Computed values

Formula & Space group & Method & Result \\
\hline
CuGe$_{3}$Rh$_{2}$Sr$_{2}$ & Amm2 & r2SCAN & average QTAIM atomic volume of Sr 18.1 Å^3; average QTAIM atomic volume of Rh 20.1 Å^3; average QTAIM atomic volume of Cu 20.1 Å^3; average QTAIM atomic volume of Ge 21.3 Å^3 \\
Fe$_{6}$Ge$_{6}$Sc & Cmcm & r2SCAN & average QTAIM atomic volume of Sc 10.9 Å^3; average QTAIM atomic volume of Fe 11.6 Å^3; average QTAIM atomic volume of Ge 16.6 Å^3 \\
LaPSe & Pnma & r2SCAN+rVV10 & average QTAIM atomic volume of La 20.9 Å^3; average QTAIM atomic volume of P 23.6 Å^3; average QTAIM atomic volume of Se 29.8 Å^3 \\
Ba$_{3}$N$_{4}$W & Pmn2$_{1}$ & r2SCAN & average QTAIM atomic volume of Ba 28.4 Å^3; average QTAIM atomic volume of W 13.6 Å^3; average QTAIM atomic volume of N 20.0 Å^3 \\
Cl$_{2}$Ni$_{7}$O$_{18}$Te$_{6}$ & R$\bar{3}$ & r2SCAN+U & average QTAIM atomic volume of Ni 8.8 Å^3; average QTAIM atomic volume of Te 21.0 Å^3; average QTAIM atomic volume of Cl 26.4 Å^3; average QTAIM atomic volume of O 13.6 Å^3 \\
CaMg14VO16 & Pmmm & r2SCAN+U & average QTAIM atomic volume of Ca 9.6 Å^3; average QTAIM atomic volume of Mg 4.6 Å^3; average QTAIM atomic volume of V 9.3 Å^3; average QTAIM atomic volume of O 14.2 Å^3 \\
CsBBr4 & Cmcm & r2SCAN+rVV10 & average QTAIM atomic volume of Cs 39.0 Å^3; average QTAIM atomic volume of B 4.4 Å^3; average QTAIM atomic volume of Br 40.0 Å^3 \\
GaNi$_{4}$Y$_{4}$ & C2/m & r2SCAN & average QTAIM atomic volume of Y 16.8 Å^3; average QTAIM atomic volume of Ni 21.3 Å^3; average QTAIM atomic volume of Ga 20.6 Å^3 \\
Ba$_{2}$BrCClN$_{2}$ & Cm & r2SCAN+rVV10 & average QTAIM atomic volume of Ba 26.6 Å^3; average QTAIM atomic volume of C 7.3 Å^3; average QTAIM atomic volume of N 19.2 Å^3; average QTAIM atomic volume of Br 39.2 Å^3; average QTAIM atomic volume of Cl 35.2 Å^3 \\
MgIn2O4 & Imma & r2SCAN & average QTAIM atomic volume of Mg 4.7 Å^3; average QTAIM atomic volume of In 13.0 Å^3; average QTAIM atomic volume of O 14.3 Å^3 \\
Sc6CSe5 & C2/m & r2SCAN & average QTAIM atomic volume of Sc 11.1 Å^3; average QTAIM atomic volume of C 19.9 Å^3; average QTAIM atomic volume of Se 28.8 Å^3 \\
Ni$_{2}$O$_{24}$P$_{6}$V$_{3}$W & P1 & r2SCAN+U & average QTAIM atomic volume of Ni 10.5 Å^3; average QTAIM atomic volume of V 7.8 Å^3; average QTAIM atomic volume of W 9.8 Å^3; average QTAIM atomic volume of P 2.8 Å^3; average QTAIM atomic volume of O 15.0 Å^3 \\
ordered Ga$_{0.5}$Al$_{0.5}$Se & C2/c & r2SCAN+rVV10 & average QTAIM atomic volume of Ga 25.4 Å^3; average QTAIM atomic volume of Al 6.2 Å^3; average QTAIM atomic volume of Se 36.9 Å^3 \\
Ag$_{2}$Cu$_{5}$Pd$_{5}$ & P$\bar{1}$ & r2SCAN & average QTAIM atomic volume of Pd 15.8 Å^3; average QTAIM atomic volume of Cu 11.7 Å^3; average QTAIM atomic volume of Ag 15.1 Å^3 \\
Ge$_{3}$Sm$_{2}$Zn$_{6}$ & P$\bar{6}$2m & r2SCAN & average QTAIM atomic volume of Sm 19.4 Å^3; average QTAIM atomic volume of Zn 15.7 Å^3; average QTAIM atomic volume of Ge 22.4 Å^3 \\
VAu & C2/m & r2SCAN & average QTAIM atomic volume of V 12.8 Å^3; average QTAIM atomic volume of Au 19.0 Å^3 \\
RhTeY$_{3}$ & P2$_{1}$/m & r2SCAN+rVV10 & average QTAIM atomic volume of Y 19.6 Å^3; average QTAIM atomic volume of Rh 39.3 Å^3; average QTAIM atomic volume of Te 45.6 Å^3 \\
NiPd$_{5}$Pt$_{6}$ & Immm & r2SCAN & average QTAIM atomic volume of Ni 10.2 Å^3; average QTAIM atomic volume of Pd 13.9 Å^3; average QTAIM atomic volume of Pt 16.4 Å^3 \\
Ru$_{3}$Y$_{3}$Zn & Cmcm & r2SCAN & average QTAIM atomic volume of Y 16.3 Å^3; average QTAIM atomic volume of Ru 25.9 Å^3; average QTAIM atomic volume of Zn 18.0 Å^3 \\
Ru$_{2}$Y$_{2}$Zn & C2/c & r2SCAN & average QTAIM atomic volume of Y 16.0 Å^3; average QTAIM atomic volume of Ru 24.9 Å^3; average QTAIM atomic volume of Zn 18.2 Å^3 \\
Sb3TeCl7 & Cm & r2SCAN+rVV10 & average QTAIM atomic volume of Sb 22.0 Å^3; average QTAIM atomic volume of Te 39.9 Å^3; average QTAIM atomic volume of Cl 33.4 Å^3 \\
Co$_{2}$Na$_{9}$O$_{7}$ & Pca2$_{1}$ & r2SCAN+U & average QTAIM atomic volume of Na 8.7 Å^3; average QTAIM atomic volume of Co 13.1 Å^3; average QTAIM atomic volume of O 18.7 Å^3 \\
CuHf$_{4}$MnP$_{2}$ & Pm & r2SCAN & average QTAIM atomic volume of Hf 14.8 Å^3; average QTAIM atomic volume of Mn 17.4 Å^3; average QTAIM atomic volume of Cu 17.1 Å^3; average QTAIM atomic volume of P 19.8 Å^3 \\
NaFe2Br6 & C2 & r2SCAN+U+rVV10 & average QTAIM atomic volume of Na 9.4 Å^3; average QTAIM atomic volume of Fe 13.7 Å^3; average QTAIM atomic volume of Br 39.4 Å^3 \\